Calculated properties

* 2H-WSe2 (space group P63/mmc) with P replacing 2.08% of the Se atoms (6.7×10²⁰ cm⁻³), bulk layered crystal, periodic array of neutral dopants, at the undoped r2SCAN+rVV10 lattice, site symmetry 3m: r2SCAN+rVV10 (remark: not checked against measurements) average P nearest-neighbor distance 2.419 angstrom, off-site displacement of the phosphorus atom 0.13 angstrom, average distance from the original host atom to its nearest neighbors before substitution 2.533 angstrom